Simulation summary

r2SCAN+rVV10 predicts that a shorted capacitor of tetragonal (P4mm) BaTiO3 (001) between V(001) electrodes (17 cation planes thick, ending in BaO, bcc V strained to fit the film, started as one domain, polarity named as it started, planes counted from the interface that the polarization points away from) (remark: not checked against measurements; the electrode is strained by up to 5.9%; the film split into two opposed domains, so its polarization and field are only means) has an out-of-plane polar cation–anion displacement in cation layer 7 of 0.09 Å, an out-of-plane polar cation–anion displacement in cation layer 8 of 0.07 Å, an out-of-plane polar cation–anion displacement in cation layer 9 of 0.03 Å, an out-of-plane polar cation–anion displacement in cation layer 10 of -0.01 Å, an out-of-plane polar cation–anion displacement in cation layer 11 of -0.05 Å and an out-of-plane polar cation–anion displacement in cation layer 12 of -0.10 Å.
r2SCAN+rVV10 gives a shorted BaTiO3-based FeCAP (P4mm phase, (001) orientation) with Pt(001) electrodes (17 cation planes thick, ending in BaO, at -3% biaxial strain, fcc Pt strained to fit the film, abrupt single-domain model, planes counted from the interface that the polarization points away from) (remark: not checked against measurements) an out-of-plane polar cation–anion displacement in cation layer 7 of 0.26 Å, an out-of-plane polar cation–anion displacement in cation layer 8 of 0.25 Å, an out-of-plane polar cation–anion displacement in cation layer 9 of 0.26 Å, an out-of-plane polar cation–anion displacement in cation layer 10 of 0.25 Å, an out-of-plane polar cation–anion displacement in cation layer 11 of 0.27 Å and an out-of-plane polar cation–anion displacement in cation layer 12 of 0.25 Å.
r2SCAN+rVV10 predicts that a shorted capacitor of wurtzite ZnO (0001) between N-ended MoN(0001) electrodes (8 cation planes thick, NiAs-type MoN strained to fit the film, abrupt single-domain model, planes counted from the interface that the polarization points away from) (remark: not checked against measurements; an electrode reconstructed) has an out-of-plane polar cation–anion displacement in cation layer 7 of 0.62 Å and an out-of-plane polar cation–anion displacement in cation layer 8 of 0.68 Å.
r2SCAN+rVV10 gives a (001)-oriented tetragonal BaTiO3 film (P4mm) sandwiched between shorted oxygen-terminated IrO2(110) electrodes (11 cation planes thick, ending in BaO, rutile IrO2 strained to fit the film, single domain, polarity named as it started, planes counted from the interface that the polarization points away from) (remark: not checked against measurements; the film didn't stay uniform, so its phase and any polarization are only the starting ones; an interface reacted) an out-of-plane polar cation–anion displacement in cation layer 7 of 0.09 Å, an out-of-plane polar cation–anion displacement in cation layer 8 of 0.09 Å, an out-of-plane polar cation–anion displacement in cation layer 9 of 0.12 Å, an out-of-plane polar cation–anion displacement in cation layer 10 of 0.05 Å and an out-of-plane polar cation–anion displacement in cation layer 11 of -0.01 Å.
r2SCAN+rVV10 gives a shorted capacitor of tetragonal (P4mm) KNbO3 (001) between Ni-ended NiAl(001) electrodes (16 cation planes thick, ending in NbO2 below and KO above, CsCl-type NiAl strained to fit the film, abrupt single-domain model, polarized toward the top interface, planes counted from the interface that the polarization points away from) (remark: not checked against measurements) an out-of-plane polar cation–anion displacement in cation layer 7 of 0.15 Å, an out-of-plane polar cation–anion displacement in cation layer 8 of 0.10 Å, an out-of-plane polar cation–anion displacement in cation layer 9 of 0.15 Å, an out-of-plane polar cation–anion displacement in cation layer 10 of 0.10 Å, an out-of-plane polar cation–anion displacement in cation layer 11 of 0.15 Å and an out-of-plane polar cation–anion displacement in cation layer 12 of 0.10 Å.
r2SCAN+rVV10 predicts that a tetragonal PbTiO3(001) film (space group P4mm) between two short-circuited NbO2-terminated SrNbO3(001) electrodes (17 cation planes thick, ending in PbO, cubic perovskite SrNbO3 strained to fit the film, started as one domain, polarity named as it started, planes counted from the interface that the polarization points away from) (remark: not checked against measurements; the film split into two opposed domains, so its polarization and field are only means; the relaxation didn't fully converge) has an out-of-plane polar cation–anion displacement in cation layer 7 of 0.28 Å, an out-of-plane polar cation–anion displacement in cation layer 8 of 0.15 Å, an out-of-plane polar cation–anion displacement in cation layer 9 of 0.14 Å, an out-of-plane polar cation–anion displacement in cation layer 10 of 0.03 Å, an out-of-plane polar cation–anion displacement in cation layer 11 of -0.07 Å and an out-of-plane polar cation–anion displacement in cation layer 12 of -0.10 Å.
r2SCAN+rVV10 predicts that a shorted capacitor of wurtzite Al0.67Sc0.33N (0001) between Pt(111) electrodes (8 cation planes thick, ordered alloy with zigzag chains of the rarer cation, fcc Pt strained to fit the film, abrupt single-domain model, polarized from bottom to top, with one added N atom in the layer of cation plane 3 from the bottom, one per 55 Å², neutral cell, planes counted from the interface that the polarization points away from) (remark: not checked against measurements) has an out-of-plane polar cation–anion displacement in cation layer 7 of 0.50 Å and an out-of-plane polar cation–anion displacement in cation layer 8 of 0.55 Å.
r2SCAN+rVV10 predicts that wurtzite Al0.86B0.14N(0001) sandwiched between short-circuited N-terminated WN(0001) electrodes (8 cation planes thick, ordered alloy with zigzag chains of the rarer cation, NiAs-type WN strained to fit the film, abrupt single-domain model, planes counted from the interface that the polarization points away from) (remark: not checked against measurements; the electrode is strained by up to 5.5%; an electrode reconstructed) has an out-of-plane polar cation–anion displacement in cation layer 7 of 0.57 Å and an out-of-plane polar cation–anion displacement in cation layer 8 of 0.60 Å.
r2SCAN+rVV10 gives wurtzite Al0.75Y0.25N(0001) sandwiched between short-circuited Zr-terminated ZrB2(0001) electrodes (8 cation planes thick, ordered alloy with zigzag chains of the rarer cation, AlB2-type ZrB2 strained to fit the film, abrupt single-domain model, planes counted from the interface that the polarization points away from) (remark: not checked against measurements; the electrode is strained by up to 5.6%) an out-of-plane polar cation–anion displacement in cation layer 7 of 0.63 Å and an out-of-plane polar cation–anion displacement in cation layer 8 of 0.61 Å.